Computed values

gas-phase abstraction Rh(cod)Cp + OH → Rh(cyclo[CH2CH2CHCHCH2CHCHCH])Cp + H2O, cod: 1,5-cyclooctadiene
functional: ωB97X-D3(BJ)
first product's Hirshfeld charge on rhodium: 0.35 e
O-H distance (new bond, second product): 0.96 Å
MBO of the newly formed O–H bond in product 2: 1.00
O Hirshfeld charge (product 2): -0.33 e

gas-phase abstraction Rh(acac)(cod) + H → Rh(cyclo[CH2CH2CHCHCH2CHCHCH])(acac) + H2, acac: acetylacetonate, cod: 1,5-cyclooctadiene
functional: ωB97X-D3(BJ)
first product's Hirshfeld charge on rhodium: 0.35 e
d(H–H) of the new bond in the second product: 0.76 Å
bond order (Mayer) of the H-H bond created in the second product: 1.00